First-principles data

Al2O3-on-In0.5Ga0.5As heterostructure with (110) substrate orientation, As atom (bonded to 2 Ga at 2.45 to 2.49 Å and 2 In at 2.63 to 2.64 Å; 2.9 Å into the In0.5Ga0.5As from the interface) in a stack / HSE06 hybrid DFT (remark: one small model of the interface; the alloy is an ordered stand-in) / intrinsic-atomic-orbital (IAO) charge of As (ground state) -0.19 e